Computed values

Calculations on TiZrTaSe6 (R3) with HSE06+D3(BJ) yield an electronic DOS in a window of about ±0.2 eV centered on the Fermi energy of 0.335 states/eV per atom.
Calculations on MgMn2Cl6 (C2/m) with HISS (remark: not the ground state) yield a calculated energy band gap of 5.66 eV.
With DFT (PBEsol), we obtain for a neutral W vacancy in Ti4WAl2C3 (R3m) (40-atom cell, from the pure elements) a defect formation enthalpy ΔHf of 3.07 eV.
Calculations on the (0 1 0) face of Pt5PdGe2Si (Amm2) (5.7-Å-thick slab) with DFT (PBEsol) yield an electronic DOS in a window of about ±0.2 eV centered on the Fermi energy of 0.535 states/eV per atom.
With vdW-DF-C09, we obtain for Ti substituting for In in Cu2InAlS2Se2 (P1) (1 in 4) a total spin moment per cell of 1 Bohr magnetons and a largest local magnetic moment (spin contribution) of 0.988 Bohr magnetons.
With PET-MAD-S 1.6 (machine-learned potential), we obtain for ZrTa5Ru8Ga2 (P2/m) a θD from elastic constants of 297.3 K.
With DFT (PBEsol), we obtain for TiAuAl (I4mm) an electronic DOS in a window of about ±0.2 eV centered on the Fermi energy of 0.547 states/eV per atom and an avg. Fermi velocity vF of 3.969 10⁵ m/s.
With r2SCAN meta-GGA, we obtain for La2SnPbO2 (P4mm) a mean atomic volume of 23.9 Å^3/atom.
Calculations on the neutral copper interstitial in HgBr2 (P-3m1) (Br-rich limit, 27-atom supercell) with vdW-DF (remark: doubtful: it includes the strain energy of another functional's geometry) yield a defect formation enthalpy ΔHf of 1.46 eV.
Calculations on the (0 1 0) face of CoCuInBi (Pmc21) (11.0-Å-thick slab) with DFT (PBEsol) yield an electronic DOS in a window of about ±0.2 eV centered on the Fermi energy of 0.775 states/eV per atom.
Calculations on a neutral Ag vacancy (next to 12 Ag) in Au3Ag5In4 (P3m1) (48-atom cell) with r2SCAN meta-GGA yield an average outward displacement of the defect's nearest neighbors of -0.050 angstrom and a max. displacement of host atoms of 0.128 angstrom.
Calculations on Au8Ga2Sb (P-1) with HSE06 hybrid DFT yield an electronic DOS in a window of about ±0.4 eV centered on the Fermi energy of 0.243 states/eV per atom.
With HSE06 hybrid DFT, we obtain for the (0 1 0) face of PtCu2Al (C2/m) (6.9-Å-thick slab) (remark: doubtful: it includes the strain energy of another functional's geometry) a surface formation energy of 1.88 J m⁻².
With HSE06 hybrid DFT, we obtain for a neutral hafnium-on-aluminum antisite defect in Ti2Al2Hf2C5 (R-3m) (33-atom host supercell, chemical potentials taken from the elemental phases) (remark: doubtful: it includes the strain energy of another functional's geometry) a defect formation enthalpy ΔHf of 0.61 eV.
Calculations on SiGe2N4 (P21/m) with DFT (PBEsol) yield a mean atomic volume of 11.9 Å^3/atom.
With r2SCAN meta-GGA, we obtain for the (11-20) face of Hf2TaC2N (P3m1) (9.6-Å-thick slab) an average distance from each atom to its closest neighbor of 2.161 angstrom, a z_max − z_min of the slab's atomic positions of 8.063 angstrom and a shortest nearest-neighbor distance of 2.054 angstrom.